Simulation summary

Within HSE06 (relaxed in HSE06), one Cl atom replacing one O atom in amorphous In-Ga oxide (In:Ga atomic ratio 2:1) (at an O site originally bonded to Ga at 1.85 Å, In at 2.17 Å, In at 2.18 Å, Ga at 2.23 Å) (remark: a learned potential made the glass; not checked against measurements; one site in one model) is found to have a Fermi level, counted upwards from the conduction band minimum, at which the ion takes two electrons and parts into a neutral O vacancy and a distant ion (charge +1) of 0.48 eV.

a shorted capacitor of wurtzite Ga0.67Sc0.33N (0001) between Ti-ended TiC(111) electrodes (8 cation planes thick, ordered alloy with zigzag chains of the rarer cation, rock-salt TiC strained to fit the film, single domain) was studied in r2SCAN+rVV10 (remark: not checked against measurements; the electrode is strained by up to 6.3%; an interface reacted), where its out-of-plane zero-field polarization of the structure at the film center, relative to the layered hexagonal phase equals 114.3 μC/cm² and its out-of-plane lattice strain in the center of the film relative to bulk under the same in-plane strain equals 0.4 %.

Fe migration by the interstitial mechanism in HfB2 (P6/mmm) was studied in PBEsol on r2SCAN geometries (remark: not checked against measurements; a moment differs between the k-meshes; a structure wasn't relaxed in its final electronic state), where its migration energy in the (001) plane equals 1.32 eV, its migration barrier in all three dimensions equals 1.98 eV, its E_int − E_min, with E_int for the true interstitial and E_min for the lowest-energy form, on a host site equals 0.93 eV and its migration barrier for purely interstitial diffusion, without occupying a host lattice site equals 0.39 eV.

Within HSE06 on r2SCAN geometries, an O atom (bonded to 1 In and 2 Ga; 3.41 Å from the defect) at an O vacancy holding one H (charge -1; as H on metal; the missing O was bonded to 2 In and 1 Ga; nearest metals In at 1.9 Å, Ga at 1.9 Å, In at 2.4 Å, Zn at 2.6 Å and Zn at 3.3 Å) in amorphous In-Ga-Zn oxide (In:Ga:Zn = 2:1:3) (remark: such values missed their lab check; a learned potential made the glass; it may ionize in a larger cell; metals trap two of the electrons, and in HSE06 such forms are almost never as stable as charge +1) is found to have a ¹⁷O quadrupole coupling constant (C_Q) of 3.80 MHz.

An O atom (bonded to 2 Si at 1.60 to 1.61 Å with an angle of 142°; 3.5 Å from the defect's centre; 4.2 Å into the amorphous Si4O5N2 from the other interface) at an N dangling bond (backed by two Si) with O in place of the N (charge 0; 3.6 Å into the amorphous Si4O5N2 from the interface) in a stack of Si₄O₅N₂/Si(001) interface was studied in PBEsol ΔSCF on HSE06 geometries (remark: atoms' shifts narrowly missed their lab check; one small model of the interface), where its oxygen 1s binding energy minus its average over the interior of the amorphous Si₄O₅N₂ lacking the defect equals -0.18 eV, its initial-state O 1s CLS vs. the mean line of the defect-free a-Si₄O₅N₂ interior equals -0.25 eV and its O 1s binding energy shift arising from final-state effects, relative to the average line inside the amorphous Si₄O₅N₂ in the absence of the defect equals 0.07 eV.

Within LAK on r2SCAN geometries, an O atom (bonded to 3 Ga; 3.91 Å from the defect) at interstitial H (charge -1; as a hydroxyl; nearest metals Ga at 2.3 Å, Ga at 2.5 Å, In at 2.5 Å, Ga at 2.9 Å and In at 3.0 Å) in amorphous InGaO_x (In/Ga = 1/2) (remark: such values missed their lab check; a learned potential made the glass; metals trap two of the electrons, and in HSE06 such forms are almost never as stable as charge +1; includes a lasting rearrangement of the glass) is found to have a ¹⁷O quadrupole coupling constant (C_Q) of 5.52 MHz.

Within r²SCAN, amorphous In-Ta oxide (In:Ta = 5:1) (remark: a learned potential made the glass; not checked against measurements) is found to have a population of 2-fold O sites as a share of all O of 6 %, a population of 3-fold O sites as a share of all O of 48 %, a population of 4-fold O sites as a share of all O of 46 % and a population of 5-fold O sites as a share of all O of 0 %.

An O atom (bonded to 1 In, 1 Ga and 1 Zn at 1.82 to 2.07 Å) in amorphous oxide with a metal composition of In:Ga:Zn = 1:2:1 (defect-free, quenched sample 5) was studied in HSE06 on r2SCAN geometries (remark: such values missed their lab check; a learned potential made the glass), where its ¹⁷O quadrupole coupling constant (C_Q) equals 5.96 MHz.

An O atom (bonded to 2 In and 1 Ga; 2.99 Å from the defect) at an O vacancy holding one H (charge -1; as H on metal; the missing O was bonded to 3 In and 1 Zn; nearest metals In at 2.0 Å, Zn at 2.2 Å, In at 2.3 Å, In at 2.3 Å and Ga at 3.0 Å) in amorphous oxide with a metal composition of In:Ga:Zn = 3:1:1 was studied in r²SCAN (remark: such values missed their lab check; a learned potential made the glass; it may ionize in a larger cell; metals trap two of the electrons, and in HSE06 such forms are almost never as stable as charge +1; includes a lasting rearrangement of the glass), where its ¹⁷O quadrupole coupling constant (C_Q) equals 5.40 MHz and its asymmetry ηQ of the quadrupole coupling tensor equals 0.82.

Within r²SCAN, amorphous Zn₂SiO₄ with one added Mg atom (charge 0, mean over cells' lowest sites) (remark: a learned potential made the glass; charge or spin leaves the guest in some cells) is found to have an electrons lost by Mg according to Bader charge analysis of 1.77 e and a total spin moment of the cell of 0.0 μB.

Within detailed balance with unit sticking on rev-vdW-DF2, SiH3I adsorbed on Co/Si-terminated CoSi2(110) (remark: this method missed its lab check on binding energies) is found to have a desorption rate constant at 200 °C, log10(k/s⁻¹) of 1.6, a desorption rate constant at 300 °C, log10(k/s⁻¹) of 4.2 and a desorption rate constant at 400 °C, log10(k/s⁻¹) of 5.9.

cubic BN (F-43m) with S/(S+N) = 6.25% (5.3×10²¹ cm⁻³) (periodic array of neutral dopants, at the undoped r2SCAN lattice, site symmetry -43m) was studied in r²SCAN (remark: not checked against measurements), where its interatomic distance from S averaged over its first nearest neighbors (1NN) equals 1.779 Å, its S displacement from the substitutional site equals 0.00 Å and its mean nearest-neighbour distance at the substitution site in the pristine host equals 1.563 Å.

Nb_Al in sapphire (aluminum(III) oxide) (charge 0, spin 1, about C3 symmetry, nucleus: Al with 6 O at 1.84 to 2.01 Å, 2.78 Å from the atom with the most spin) was studied in HSE06 (remark: the isotropic part lacks core polarization), where its smallest-magnitude principal value of the ²⁷Al hyperfine tensor equals -0.15 MHz, its ²⁷Al principal hyperfine constant Aii (middle in magnitude) equals -1.94 MHz and its principal ²⁷Al hyperfine coupling of largest magnitude equals -1.94 MHz.

A freestanding [110]-oriented nanowire, 0.64 nm in diameter, of trimolybdenum silicide (Mo₃Si) (Pm-3n, cubic) (15 atoms per repeat, as Mo11Si4, 300 K, current along the wire) was studied in PBEsol on rescaled r2SCAN geometries (remark: not checked against measurements; functionals differ widely on its moments; its moments gain little, and may vanish with more k-points), where its ballistic conductance G with a rigid -0.2 eV shift of the Fermi level equals 1.15 G₀, its ballistic conductance G with a rigid -0.1 eV shift of the Fermi level equals 1.19 G₀, its ballistic conductance G with a rigid +0.1 eV shift of the Fermi level equals 1.70 G₀ and its ballistic conductance G with a rigid +0.2 eV shift of the Fermi level equals 0.895 G₀.

Within ωB97M-V/SMD//B3LYP-D4 with 12 explicit outer waters and a learned potential's vibrations, the aqueous conversion of [Sn(CH2N5)(CH3N5)(OH)] (trigonal pyramidal, singlet, ligand bound by 2 ring N, protonated at ring N) to [Sn(CH2N5)2(H2O)3] (square pyramidal, singlet, ligand bound by 2 ring N) (balanced by liquid water; ligand, in any protonation state: 5-aminotetrazolate) (remark: not checked against measurements; unsure by about 10 kJ/mol) is found to have a ΔG° at 25 °C of 28.0 kJ mol⁻¹.

Within HSE06 + one-dimensional multiphonon theory, C on N's site next to interstitial H in beta-Si3N4 (P63/m) (on the N site with 3 Si neighbours at a mean 1.74 Å, net spin 1 μB at charge -1 and 0 μB at charge -2, in a metastable form at charge -1) (remark: one charge is never the lowest (negative U); the pair isn't bound at some charges; one vibration describes it poorly; such values missed their lab check badly, and real capture can be far faster) is found to have a direct multiphonon electron capture cross-section at 300 K, charge state -1 of 2.2e-18 cm², a direct multiphonon electron capture cross-section at 150 K, charge state -1 of 3.3e-19 cm², a direct multiphonon electron capture cross-section at 450 K, charge state -1 of 5.6e-18 cm², a direct multiphonon electron capture coefficient at 300 K for the defect in charge state -1 of 3.1e-11 cm³/s and an activation energy of the electron capture cross-section near 300 K, charge state -1 of 0.06 eV.

the reactant complex of the gas-phase insertion InF3 + SiHCl → In(SiHClF)F2 (singlet) was studied in r2SCAN-D4//ωB97X-D3(BJ) (remark: not checked against measurements), where its H(298 K) − ΣH(free reactants, 298 K) equals -172.2 kJ mol⁻¹.

a single B adatom on Ti(0001) was studied in transition-state theory on PBEsol (remark: the same calculation in r2SCAN+rVV10 missed its lab check on barriers; the adatom is metastable, as it's lower once it enters or rearranges the surface; the program warned about an electronic state; the prefactor is assumed, and may be tenfold off), where its Γ_hop per path in the easiest direction at 25 °C equals 5.4e+09 s⁻¹, its Γ_hop per path in the easiest direction at 100 °C equals 2.8e+10 s⁻¹, its Γ_hop per path in the easiest direction at 250 °C equals 2e+11 s⁻¹ and its Γ_hop per path in the easiest direction at 400 °C equals 6.2e+11 s⁻¹.

F₂/GaN(0001) with OH and H₂O on the top-layer Ga atoms in a 3:1 ratio (coverage 0.95 per nm², intact) was studied in r2SCAN+rVV10 (remark: the slab has an unscreened polarization field; the surface is metastable, as it has a lower form; at best metastable, as a reacted form is lower in r2SCAN+rVV10), where its net charge of the adsorbed species by Bader partitioning equals -0.33 e and its vacuum level shift upon adsorption equals 0.58 eV.

Within harmonic transition-state theory on RPBE//rev-vdW-DF2, the reaction SiH2I2* → SiHI2* + H* on Ni/Si-terminated NiSi(111) precovered with 6.9 Cl per nm² (1.16 nm² cell) is found to have a log10 of the unblocked reaction probability per gas-surface encounter at 300 °C (no blocking by the layer) of -22.1.

the surface reaction N₂H₄(ads) → 2 NH₂(ads) on Rh(111) with PF₃ preadsorbed at a coverage of 3.0 nm⁻² (1.01 nm² cell) was studied in harmonic transition-state theory on rev-vdW-DF2 (remark: this method missed its lab check on clean surfaces' barriers; any barrier to entering the layer is left out), where its log10 of the unblocked reaction probability per gas-surface encounter at 300 °C (no blocking by the layer) equals 0.0.

a free-standing HfO₂ slab (parent phase: antipolar orthorhombic Pbca, orientation: (001), cation layers: 6) (indexed on a 10.0 × 5.2 × 5.0 Å cell, bare, doped with 2 La for Hf and 1 O vacancy per 52 Å² cell, dopants in the second cation layer) was studied in r2SCAN+rVV10 (remark: not checked against measurements; includes a lasting rearrangement of the host; the k-mesh can miss a band edge), where its ionisation energy at the face closer to the dopants equals 6.57 eV, its ionization energy (IE) on the side opposite the dopants equals 7.08 eV, its electron affinity of the surface near the dopants equals 2.66 eV, its electron affinity (EA) at the face farther from the dopants equals 3.18 eV and its theoretical E_gap (counting any surface states) equals 3.90 eV.

Zr on Al's site next to a vacancy of Al in wurtzite AlN (P63mc) (charge 0, spin 1, about Cs symmetry, nucleus: Zr with 5 N at 1.95 to 2.57 Å, part of the defect, 4.27 Å from the atom with the most spin) was studied in HSE06, where its local spin population from Voronoi analysis equals 0.004 electrons and its d-orbital spin population in the atom's PAW sphere equals 0.002 electrons.

Within HSE06, a nearest-neighbor S_O–S_O pair in monoclinic hafnium(IV) oxide (P2₁/c, monoclinic) (in its lowest form at each charge) (remark: not checked against measurements) is found to have a formation energy relative to the unstrained crystal at -1.5% hydrostatic volume strain, charge +2, Fermi energy at the valence band edge of 147 meV, a formation energy relative to the unstrained crystal at +1.5% hydrostatic volume strain, charge +2, Fermi energy at the valence band edge of -210 meV, a ΔE_form (-2% biaxial strain, (001) plane, q = +2, EF at VBM) of 748 meV, a ΔE_form (+2% biaxial strain, (001) plane, q = +2, EF at VBM) of -823 meV, a formation energy change ΔE_form at the VBM for defect charge +2 (uniaxial stress ∥ [100], -1% strain) of -2 meV and a formation energy change ΔE_form at the VBM for defect charge +2 (uniaxial stress ∥ [100], +1% strain) of -24 meV.